r2SCAN meta-GGA predicts that an O atom (bonded to 1 In, 1 Ga and 1 Zn; 3.04 Å from the defect) at an O vacancy (charge 0; the missing O was bonded to 1 In, 1 Ga and 1 Zn; nearest metals Ga at 1.8 Å, In at 2.1 Å, Zn at 2.4 Å, Ga at 2.8 Å and Ga at 3.2 Å) in InGaZnO$_{4}$ with an amorphous structure (remark: such values missed their lab check; a learned potential made the glass; it may ionize in a larger cell) has a C_Q(¹⁷O) of 5.80 MHz and an electric-field-gradient (EFG) asymmetry η of 0.35.